With r²SCAN, we obtain for InN₃Zr₄ (space group P6₃/mmc) a formation energy per atom of -1.6 eV per atom.
Calculations on CrPb₂₃Sn₈Te₃₂ (space group Cm) with r2SCAN+rVV10 yield a formation energy per atom of -0.4 eV per atom.
Calculations on HgLaPd (space group P6̄2m) with r²SCAN yield a formation energy per atom of -0.8 eV per atom.
Calculations on NaBa2Cu3S5 (space group C2/m) with r²SCAN yield a formation energy per atom of -1.2 eV per atom.
With r2SCAN+rVV10, we obtain for MgO₂Rb₂ (space group Ibam) a formation energy per atom of -1.9 eV per atom.
With LDA, we obtain for Ru2Ge3 (space group Pbcn) a formation energy per atom of -0.4 eV per atom.
Calculations on As₃Pd₃Sr₂ (space group Cmcm) with r²SCAN yield a formation energy per atom of -0.8 eV per atom.
With r2SCAN+rVV10, we obtain for CuIn₃Sb₂Te₂ (space group C2) a formation energy per atom of -0.2 eV per atom.
With r2SCAN+rVV10, we obtain for BaCr₂O₄ (space group P2₁/m) a formation energy per atom of -2.7 eV per atom.
With r²SCAN, we obtain for AgCu₄Th (space group F4̄3m) a formation energy per atom of -0.2 eV per atom.
With r2SCAN+rVV10, we obtain for InZr (space group P4/mmm) a formation energy per atom of -0.5 eV per atom.
Calculations on HfW2O8 (space group C2/c) with HSE06 yield a formation energy per atom of -2.5 eV per atom.
Calculations on GaKS₆Si₂ (space group P1) with HSE06 yield a formation energy per atom of -0.9 eV per atom.
With r2SCAN+U, we obtain for triclinic cobalt(II) metavanadate a formation energy per atom of -2.1 eV per atom.
Calculations on CaHf2Ir3 (space group P-3m1) with r²SCAN yield a formation energy per atom of -0.8 eV per atom.
Calculations on PdTbTl (space group P6̄2m) with BEEF-vdW yield a formation energy per atom of -0.6 eV per atom.